{"formula": "glassy SiN₁.₃₃₃", "case": "carbon interstitial (Cᵢ), site average", "xc": "HSE06", "remark": "this method missed its lab check in oxides; a learned potential made the glass", "vertical level above valence band (charge -1 to -2) [eV]": 3.58, "vertical level below conduction band (charge -1 to -2) [eV]": 0.69, "vertical level above valence band (charge -2 to -1) [eV]": 0.83, "vertical level below conduction band (charge -2 to -1) [eV]": 3.47}
{"formula": "BaIrO₂", "sg": "Cmcm, No. 63", "xc": "r2SCAN", "quadrupole coupling size (Ir) [MHz]": 206, "highest NQR line (Ir) [MHz]": 111}
{"formula": "SrWON₂", "sg": "P1, No. 1", "case": "substitutional carbon impurity at the oxygen site (C_O), Wyckoff position 1a at (0.25, 0.75, 0.27), chemical potentials set by the host's decomposition phases", "xc": "r2SCAN with HSE06 band edges", "formation energy with Fermi level at valence band top (charge +3) [eV]": 0.04}
{"formula": "Sr₂Al", "sg": "C2/m, No. 12", "xc": "r2SCAN", "mean Bader charge (Sr) [e]": 0.93, "mean Bader charge (Al) [e]": -1.86}
{"formula": "Nb₂Co₂Au", "sg": "P4/mbm, No. 127", "xc": "r2SCAN + spin-orbit coupling", "magnetic anisotropy constant [MJ/m³]": -0.89, "magnetic anisotropy energy [meV per magnetic atom]": -0.20}
{"formula": "ZrGe on InAlAs₂(001)", "xc": "r2SCAN", "interface energy [J/m²]": 0.37}
{"formula": "InP with an a-TiO₂ overlayer", "xc": "r2SCAN", "remark": "a learned potential made the glass; this method failed its lab check", "insulator density [g/cm³]": 3.211, "insulator's optical permittivity": 4.547}
{"formula": "CaY₅Mg₆", "sg": "Immm, No. 71", "xc": "r2SCAN", "field gradient Vzz (Ca) [×10²¹ V/m²]": 0.29, "field gradient's asymmetry (Ca)": 0.80, "quadrupole coupling size (Ca) [MHz]": 0.284, "highest NQR line (Ca) [MHz]": 0.057}
{"formula": "β-tantalum oxide nitride", "case": "substitutional nickel impurity at the tantalum site (Ni_Ta)", "xc": "r2SCAN with HSE06 band edges", "remark": "further charges may be stable", "zero phonon line (electron capture at charge +2) [eV]": 1.75, "relaxation energy (electron capture at charge +2) [eV]": 0.50, "mean phonon energy (electron capture at charge +2) [meV]": 78, "emission peak if radiative (electron capture at charge +2) [eV]": 1.25, "emission width at 300 K (electron capture at charge +2) [eV]": 0.49}
{"formula": "CaYCo₄P₄", "sg": "P4/mmm, No. 123", "xc": "r2SCAN + spin-orbit coupling", "magnetic anisotropy constant [MJ/m³]": -0.24, "magnetic anisotropy energy [meV per magnetic atom]": -0.053}
{"formula": "Bi₂W₂O₉", "sg": "Pbcn, No. 60", "case": "tungsten on the bismuth site (W_Bi), in the growth regime where the defect forms most readily", "xc": "r2SCAN with HSE06 band edges", "remark": "further charges may be stable", "formation energy with Fermi level at valence band top (charge +3) [eV]": -5.75, "formation energy with Fermi level at valence band top (charge +2) [eV]": -3.03}
{"formula": "MoS₂ monolayer on a Mg(101̄0) electrode", "xc": "r2SCAN+rVV10", "change of vacuum level on adding the sheet [eV]": 0.967}
{"formula": "Tl₂GeSe₃", "sg": "P1̄, No. 2", "case": "substitutional antimony impurity at the germanium site (Sb_Ge)", "xc": "DD-RSH-CAM", "transition level above valence band (+1/-1) [eV]": 0.80, "transition level below conduction band (+1/-1) [eV]": 0.94}
{"formula": "Sr(IO3)2·H2O", "sg": "C2/c", "xc": "r2SCAN", "electron polaron mass [m_e]": 3.2}
{"formula": "Fe5Rh", "sg": "C2/m", "xc": "r2SCAN + spin-orbit coupling", "orbital moments (spins along b, Rh) [μB]": 0.056, "orbital moments (spins along [101], Rh) [μB]": 0.052}
{"formula": "KFeIrP2", "sg": "I-4m2", "case": "193Ir Mössbauer spectrum", "xc": "r2SCAN", "quadrupole splitting (Ir) [mm/s]": 2.86, "field gradient Vzz (Ir) [×10²¹ V/m²]": 18.6, "field gradient's asymmetry (Ir)": 0.02}
{"formula": "LiHgO", "sg": "C2/m, No. 12", "xc": "r2SCAN+rVV10", "quadrupole coupling size (Hg) [MHz]": 621, "highest NQR line (Hg) [MHz]": 311}
{"formula": "BiScS₃", "sg": "P2₁/m, No. 11", "xc": "HSE06 + spin-orbit coupling", "undoped conductivity over relaxation time (600 K) [×10¹⁸ per Ω m s]": 1e-05}
{"formula": "Zr₄CoAu", "sg": "P4/mmm, No. 123", "xc": "r2SCAN", "quadrupole coupling size (Au) [MHz]": 242, "highest NQR line (Au) [MHz]": 121}
{"formula": "Y₄ZnAl", "sg": "P4/mmm, No. 123", "xc": "r2SCAN", "field gradient Vzz (Zn) [×10²¹ V/m²]": 0.49, "field gradient's asymmetry (Zn)": 0.32, "quadrupole coupling size (Zn) [MHz]": 1.45, "highest NQR line (Zn) [MHz]": 0.427, "field gradient Vzz (Al) [×10²¹ V/m²]": -1.28, "field gradient's asymmetry (Al)": 0.04}
{"formula": "Ba2Pd2Al", "sg": "R-3m", "xc": "r2SCAN+rVV10", "field gradient Vzz (Ba) [×10²¹ V/m²]": -4.47, "field gradient's asymmetry (Ba)": 0.00, "quadrupole coupling size (Ba) [MHz]": 25.5, "highest NQR line (Ba) [MHz]": 12.7}
{"formula": "CrMo₂S₄", "sg": "C2/c, No. 15", "xc": "r2SCAN + spin-orbit coupling", "magnetic anisotropy constant [MJ/m³]": 0.18, "magnetic anisotropy energy [meV per magnetic atom]": 0.13}
{"formula": "Bi(0001) on SnO(001) (litharge structure)", "xc": "r2SCAN+rVV10", "spacing [Å]": 2.92}
{"formula": "SrIrAl₂", "sg": "Cmcm, No. 63", "case": "193Ir Mössbauer resonance", "xc": "r2SCAN", "quadrupole splitting (Ir) [mm/s]": 3.15, "field gradient Vzz (Ir) [×10²¹ V/m²]": 20.4, "field gradient's asymmetry (Ir)": 0.07}
{"formula": "Ag₅Mg₃F₁₂", "sg": "P6̄2m, No. 189", "xc": "r2SCAN", "universal anisotropy index": 0.30}
{"formula": "Cs2GdYO4", "sg": "P-3m1", "xc": "r2SCAN + spin-orbit coupling", "magnetic anisotropy constant [MJ/m³]": 0.035, "magnetic anisotropy energy [meV per magnetic atom]": 0.032}
{"formula": "Mn2Zn6Ga", "sg": "Fmmm", "xc": "r2SCAN + spin-orbit coupling", "magnetic anisotropy constant [MJ/m³]": 0.015, "magnetic anisotropy energy [meV per magnetic atom]": 0.0058}
{"formula": "Bi₇Nb₃O₁₈", "sg": "P1, No. 1", "case": "substitutional lead impurity at the bismuth site (Pb_Bi), 1a site, fractional coordinates 0.91, 0.71, 0.41, growth limit where the defect forms most readily", "xc": "r2SCAN with HSE06 band edges", "formation energy with Fermi level in mid gap [eV]": 0.19}
{"formula": "Rh₄IrGa₅", "sg": "P4/mmm, No. 123", "case": "193Ir Mössbauer resonance", "xc": "r2SCAN", "quadrupole splitting (Ir) [mm/s]": -0.14, "field gradient Vzz (Ir) [×10²¹ V/m²]": -0.91, "field gradient's asymmetry (Ir)": 0.00}
{"formula": "Li5Ce3S8", "sg": "R-3m", "xc": "HSE06", "calculated band gap [eV]": 1.10}
{"formula": "SrMg₂AuGe", "sg": "I4mm, No. 107", "xc": "r2SCAN", "field gradient Vzz (Au) [×10²¹ V/m²]": -20.9, "field gradient's asymmetry (Au)": 0.00, "quadrupole coupling size (Au) [MHz]": 277, "highest NQR line (Au) [MHz]": 138}
{"formula": "RhIrZn₄Si₂", "sg": "P6̄m2, No. 187", "xc": "r2SCAN", "field gradient Vzz (Ir) [×10²¹ V/m²]": -0.93, "field gradient's asymmetry (Ir)": 0.00, "quadrupole coupling size (Ir) [MHz]": 18.4, "highest NQR line (Ir) [MHz]": 9.18}